Calculated properties

Formula & Space group & Functional & Result \\
\hline
LiRhSe2 & P-3m1 & r2SCAN & nearest neighbours (Rh–Se) 2.52 Å; nearest neighbours (Li–Se) 2.74 Å \\
AgHg3F7 & C2/m, No. 12 & r2SCAN & nearest neighbours (Hg–F) 2.21 Å; nearest neighbours (Ag–F) 2.31 Å \\
Cs2LiNpBr6 & Fm-3m, No. 225 & r2SCAN+rVV10 & nearest neighbours (Li–Br) 2.70 Å; nearest neighbours (Np–Br) 2.86 Å; nearest neighbours (Cs–Br) 3.93 Å \\
Ti4CrZn3 & P4/mmm, No. 123 & r2SCAN & nearest neighbours (Ti–Cr) 2.62 Å; nearest neighbours (Ti–Zn) 2.72 Å \\